First-principles data

hybrid DFT (HSE06) run on sapphire (Al2O3), As dopant on an O site, total magnetization (μB): 1 for q = +4, 0 for q = +3 (remark: it has rearranged away from the named sites; an unsure charge correction; such barriers missed their lab check, and real ones can be far lower) finished: Marcus capture barrier (electron capture at charge +4) = 1.95 eV, classical capture barrier from the configuration-coordinate curves (hole capture at charge +3) = 0.44 eV, Marcus capture barrier (hole capture at charge +3) = 0.31 eV
HISS run on alpha-quartz O2Si (P3_221), H at an interstitial site paired with a P dopant on a Si site, spin state with total moment 1 μB for defect charge +1 and 0 μB for defect charge 0, metastable form of the defect at charge 0 (remark: it has rearranged away from the named sites; one charge is never the lowest (negative U); one vibration describes it poorly; such barriers missed their lab check, and real ones can be far lower) finished: Marcus capture barrier (electron capture at charge +1) = 1.44 eV, classical capture barrier from the configuration-coordinate curves (hole capture at charge 0) = 0.99 eV, Marcus capture barrier (hole capture at charge 0) = 0.25 eV
HISS run on Si, O at an interstitial site paired with a substitutional Pt dopant, total magnetization (μB): 1 for q = +1, 0 for q = 0 (remark: such barriers missed their lab check, and real ones can be far lower) finished: Marcus capture barrier (electron capture at charge +1) = 2.01 eV, Marcus capture barrier (hole capture at charge 0) = 0.00 eV
HISS run on 4H-CSi (P6_3mc), H at an interstitial site paired with a vanadium dopant on a Si site, Si_h site, net magnetic moment 2 μB at q = 0 and 1 μB at q = -1, not the lowest-energy form but a metastable one at q = 0 (remark: a lower electronic state was found; other motions may carry the capture; the carrier moves to other atoms on the way, and a lower barrier may exist; one vibration describes it poorly; such barriers missed their lab check, and real ones can be far lower) finished: Marcus capture barrier (hole capture at charge -1) = 0.09 eV
DD-r2SCAN run on bixbyite In2O3 (Ia-3), Cd dopant on an In site, 6-fold O-coordinated In site, mean distance 2.19 Å, total magnetic moment 1 μB for q = 0 and 0 μB for q = -1 (remark: the host also self-traps holes; such barriers missed their lab check, and real ones can be far lower) finished: Marcus capture barrier (hole capture at charge -1) = 0.15 eV
DD-r2SCAN run on β-Ga2O3 (C2/m), interstitial H next to interstitial O, net spin 0 μB at charge +1 and 1 μB at charge 0 (remark: a lower electronic state was found; one charge is never the lowest (negative U); one vibration describes it poorly; the host also self-traps holes; from an extrapolated curve; such barriers missed their lab check, and real ones can be far lower) finished: Marcus capture barrier (hole capture at charge 0) = 0.05 eV
DD-r2SCAN run on zircon-type O4SiZr, H at an interstitial site, total magnetization (μB): 0 for q = +1, 1 for q = 0 (remark: one charge is never the lowest (negative U); such barriers missed their lab check, and real ones can be far lower) finished: Marcus capture barrier (electron capture at charge +1) = 0.03 eV
DD-r2SCAN run on 2H-Se2W (P6_3/mmc), Ti dopant on a W site, total magnetization (μB): 0 for q = 0, 1 for q = -1 (remark: the spin is unsure; such barriers missed their lab check, and real ones can be far lower) finished: Marcus capture barrier (hole capture at charge -1) = 1.31 eV
DD-r2SCAN run on HfO4Zr (Pc), Ta dopant on a Hf site, total magnetization (μB): 0 for q = +1, 1 for q = 0 (remark: the carrier changes its orbital on the way; such barriers missed their lab check, and real ones can be far lower) finished: Marcus capture barrier (electron capture at charge +1) = 0.04 eV
hybrid DFT (HSE06) run on zinc-blende SZn (F-43m), Ge dopant on a Zn site, total magnetization (μB): 0 for q = +2, 1 for q = +1 (remark: such barriers missed their lab check, and real ones can be far lower) finished: Marcus capture barrier (electron capture at charge +2) = 0.25 eV, classical capture barrier from the configuration-coordinate curves (hole capture at charge +1) = 0.29 eV, Marcus capture barrier (hole capture at charge +1) = 0.22 eV
DD-r2SCAN run on wurtzite BeO, B dopant on a Be site, total magnetization (μB): 0 for q = -1, 1 for q = -2 (remark: it has rearranged away from the named sites; one charge is never the lowest (negative U); one vibration describes it poorly; from an extrapolated curve; such barriers missed their lab check, and real ones can be far lower) finished: Marcus capture barrier (electron capture at charge -1) = 0.22 eV
hybrid DFT (HSE06) run on wurtzite GaN (P63mc), P on N's site next to a vacancy of N, net spin 0 μB at charge +3 and 1 μB at charge +2 (remark: one charge is never the lowest (negative U); such barriers missed their lab check, and real ones can be far lower) finished: Marcus capture barrier (electron capture at charge +3) = 0.98 eV, classical capture barrier from the configuration-coordinate curves (hole capture at charge +2) = 0.04 eV, Marcus capture barrier (hole capture at charge +2) = 0.04 eV
DD-r2SCAN run on GaP, Mn dopant on a Ga site, total magnetization (μB): 4 for q = 0, 5 for q = -1 (remark: such barriers missed their lab check, and real ones can be far lower) finished: Marcus capture barrier (hole capture at charge -1) = 0.20 eV
DFT (r2SCAN) run on hexagonal La2O3, N dopant on an O site, spin state with total moment 0 μB for defect charge +7 and 1 μB for defect charge +6, metastable form of the defect at charge +7 (remark: it has rearranged away from the named sites; one charge is never the lowest (negative U); an unsure charge correction; one charge would lose its carrier to a band; the host also self-traps holes; from an extrapolated curve; such barriers missed their lab check, and real ones can be far lower) finished: Marcus capture barrier (hole capture at charge +6) = 0.74 eV
DFT (r2SCAN) run on cubic O3Y2 (Ia-3), Si dopant on an Y site, Y site surrounded by 6 O atoms averaging 2.28 Å away, m_tot(q = -1) = 0 μB, m_tot(q = -2) = 1 μB, q = -1 not in its ground-state configuration (remark: it has rearranged away from the named sites; the host also self-traps holes; such barriers missed their lab check, and real ones can be far lower) finished: Marcus capture barrier (hole capture at charge -2) = 2.33 eV
HISS run on zinc-blende GeSi (F-43m), vacancy on the Si sublattice paired with a P dopant on a Si site, alloy with ordered site occupancy, spin-only moment 2 μ_B at charge state -1, 1 μ_B at charge state -2 (remark: the same atoms are lower as another defect; the spin is unsure; such barriers missed their lab check, and real ones can be far lower) finished: Marcus capture barrier (electron capture at charge -1) = 0.00 eV, Marcus capture barrier (hole capture at charge -2) = 1.00 eV
hybrid DFT (HSE06) run on AlN, vacancy on the N sublattice paired with a Hf dopant on an Al site, total magnetization (μB): 2 for q = 0, 1 for q = -1 (remark: the carrier changes its orbital on the way; such barriers missed their lab check, and real ones can be far lower) finished: Marcus capture barrier (electron capture at charge 0) = 0.15 eV
DD-r2SCAN run on rutile O2Sn, Au dopant on a Sn site, total magnetization (μB): 0 for q = +1, 1 for q = 0 (remark: such barriers missed their lab check, and real ones can be far lower) finished: Marcus capture barrier (electron capture at charge +1) = 0.05 eV, classical capture barrier from the configuration-coordinate curves (hole capture at charge 0) = 0.30 eV, Marcus capture barrier (hole capture at charge 0) = 0.23 eV
DD-r2SCAN run on α-quartz GeO2 (P3_121), S dopant on an O site, spin state with total moment 0 μB for defect charge +2 and 1 μB for defect charge +1, metastable form of the defect at charge +2 (remark: the same atoms are lower as another defect; a lower electronic state was found; other motions may carry the capture; one vibration describes it poorly; such barriers missed their lab check, and real ones can be far lower) finished: Marcus capture barrier (electron capture at charge +2) = 0.53 eV
hybrid DFT (HSE06) run on zinc-blende GaAs (F-43m), interstitial Ta, net spin 3 μB at charge +2 and 2 μB at charge +1 (remark: such barriers missed their lab check, and real ones can be far lower) finished: Marcus capture barrier (electron capture at charge +2) = 0.09 eV, classical capture barrier from the configuration-coordinate curves (hole capture at charge +1) = 0.76 eV, Marcus capture barrier (hole capture at charge +1) = 0.61 eV
HISS run on MgO (Fm-3m), Ti on Mg's site, net spin 1 μB at charge +1 and 2 μB at charge 0 (remark: the carrier changes its orbital on the way; such barriers missed their lab check, and real ones can be far lower) finished: Marcus capture barrier (electron capture at charge +1) = 0.17 eV
HISS run on m-HfO2, H at an interstitial site paired with a vacancy on the Hf sublattice, total magnetization (μB): 1 for q = 0, 0 for q = -1 (remark: the host also self-traps holes; such barriers missed their lab check, and real ones can be far lower) finished: Marcus capture barrier (hole capture at charge -1) = 0.05 eV
hybrid DFT (HSE06) run on wurtzite ZnO (P63mc), Fe on Zn's site, net spin 5 μB at charge +1 and 4 μB at charge 0 (remark: from an extrapolated curve; such barriers missed their lab check, and real ones can be far lower) finished: Marcus capture barrier (electron capture at charge +1) = 0.21 eV, Marcus capture barrier (hole capture at charge 0) = 0.67 eV
DD-r2SCAN run on c-BN, B self-interstitial, spin state with total moment 0 μB for defect charge +1 and 1 μB for defect charge 0, metastable form of the defect at charge 0 (remark: other motions may carry the capture; such barriers missed their lab check, and real ones can be far lower) finished: Marcus capture barrier (electron capture at charge +1) = 0.36 eV
DD-r2SCAN run on β-N4Si3 (P6_3/m), Ti dopant on a Si site paired with a C dopant on a Si site, spin state with total moment 0 μB for defect charge 0 and 1 μB for defect charge -1, metastable form of the defect at charge 0 (remark: such barriers missed their lab check, and real ones can be far lower) finished: Marcus capture barrier (hole capture at charge -1) = 2.44 eV
HISS run on Ge, O at an interstitial site paired with a substitutional N dopant, total magnetization (μB): 0 for q = +1, 1 for q = 0 (remark: other motions may carry the capture; the carrier moves to other atoms on the way, and a lower barrier may exist; one vibration describes it poorly; such barriers missed their lab check, and real ones can be far lower) finished: Marcus capture barrier (electron capture at charge +1) = 0.10 eV
hybrid DFT (HSE06) run on anatase O2Ti (I4_1/amd), Fe dopant on a Ti site, total magnetization (μB): 4 for q = +2, 3 for q = +1 (remark: the same atoms are lower as another defect; the spin is unsure; the carrier changes its orbital on the way; such barriers missed their lab check, and real ones can be far lower) finished: Marcus capture barrier (electron capture at charge +2) = 0.78 eV
HISS run on monoclinic O2Zr, As dopant on an O site, O site surrounded by 3 Zr atoms averaging 2.09 Å away, m_tot(q = +5) = 0 μB, m_tot(q = +4) = 1 μB, q = +4 not in its ground-state configuration (remark: it has rearranged away from the named sites; one charge is never the lowest (negative U); such barriers missed their lab check, and real ones can be far lower) finished: Marcus capture barrier (electron capture at charge +5) = 0.42 eV
DD-r2SCAN run on CaF2 (Fm-3m), vacancy on the Ca sublattice, total magnetization (μB): 1 for q = +1, 0 for q = 0 (remark: one vibration describes it poorly; such barriers missed their lab check, and real ones can be far lower) finished: Marcus capture barrier (hole capture at charge 0) = 0.00 eV